{"formula": "monoclinic Ti2Hf2C3", "sg": "C2/m", "xc": "r²SCAN", "bulk modulus [GPa]": 195}
{"formula": "tetragonal Au4Ag4Mg", "sg": "I4/mmm", "xc": "r²SCAN", "bulk modulus [GPa]": 117}